First-principles data

Within rev-vdW-DF2//r2SCAN+rVV10, the reaction Ta(NtBu)(NMe2)3 → Ta(NtBu)(NMe2)2* + NMe2* (Ta(NtBu)(NMe2)3 = (tert-butylimido)tris(dimethylamido)tantalum) at a full inhibitor layer of butanethiol (bound by BuSH → C4H9S* + ½ H2; 5.7 per nm²), less one molecule per cell, on bare Ru(0001) (1.57 nm² cell) (remark: not checked against measurements; a structure isn't fully relaxed; from a constrained structure, not a true saddle) is found to have a TS energy relative to separated reactants of 5.09 eV, a reaction barrier from the adsorbed state of 5.75 eV and a shift of the transition-state energy by the inhibitor, inhibited less uninhibited surface, each at its best site of 8.00 eV.
Within rev-vdW-DF2//r2SCAN+rVV10, the reaction MoCl5 → MoCl4* + Cl* at a full inhibitor layer of phenylphosphonic acid (bound by PhPO3H2 → PC6H6O3* + ½ H2; 2.0 per nm²) on bare W(110) slab (1.48 nm² cell) (remark: not checked against measurements; from a constrained structure, not a true saddle) is found to have a TS energy relative to separated reactants of 0.39 eV and a shift of the transition-state energy by the inhibitor, inhibited less uninhibited surface, each at its best site of 6.53 eV.
The reaction AlHMe2 → C2H6Al* + H* (by C-H scission, on the surface's metal atoms; AlHMe2 = hydridodimethylaluminium) at a full inhibitor layer of aniline (bound by aniline → C6H6N* + ½ H2; 4.5 per nm²) on bare TiN(100) surface (1.78 nm² cell) was studied in optB88-vdW//r2SCAN+rVV10 (remark: not checked against measurements; an unconfirmed saddle), where its TS energy relative to separated reactants equals 1.92 eV, its reaction barrier from the adsorbed state equals 2.52 eV and its shift of the transition-state energy by the inhibitor, inhibited less uninhibited surface, each at its best site equals 2.39 eV.
Within ωB97M-V//r2SCAN+rVV10, the reaction [C6H5N]H* + ZnEt2 → [C6H5N]ZnEt* + C2H6 (ZnEt2 = diethylzinc) at a full inhibitor layer of aniline (bound by aniline + OH* → C6H6N* + H2O; 4.2 per nm²) on amorphous HfO2 with 6.7 OH per nm² (1.19 nm² cell) (remark: not checked against measurements; one patch of a glass that a learned potential made) is found to have a TS energy relative to separated reactants of 1.23 eV, a reaction barrier from the adsorbed state of 1.91 eV, a reaction energy from the separated reactants to the adsorbed products of -0.47 eV and a reaction energy between isolated reactants and isolated products of -0.46 eV.